{"compound": "bare monoclinic HfO2(001)", "system": "surface Hf atom (bonded to 6 O, and to Cl of the adsorbate; 1.0 Å below the adsorbate-free surface's top heavy atom) beside reacted Si2Cl6 (split into Cl4Si2 (on O) and 2 × Cl (on Hf)), coverage 0.95 per nm²", "method": "r2SCAN ΔSCF on r2SCAN+rVV10 geometries", "remark": "its lab check passed, but had no case like this; the surface is metastable, as it has a lower form; other products may be lower; less sure for a transition metal in a compound", "core-level Hf 4f7/2 binding-energy shift (relative to the substrate's own line) [eV]": 0.15, "initial-state part of the Hf 4f7/2 shift (relative to the substrate's own line) [eV]": 0.11, "final-state (screening) part of the Hf 4f7/2 shift (relative to the substrate's own line) [eV]": 0.04}